First-principles data

Calculations on the gas-phase DEA reaction IrBr4 + e⁻ → IrBr3 + Br⁻ with B2GP-PLYP-D3(BJ)//ωB97X-D3(BJ) (remark: not checked against measurements; a ground state's spin is unsure) yield a thermochemical threshold Eth(0 K) of -1.20 eV.